We ran HSE06 on CaScPt2Ga2 (space group P-3m1) (remark: doubtful: it includes the strain energy of another functional's geometry) and found that its ΔHf is -1.08 eV/atom.
We ran TPSS on Ca2ZnY (space group P4mm) and found that its ΔHf is -0.10 eV/atom.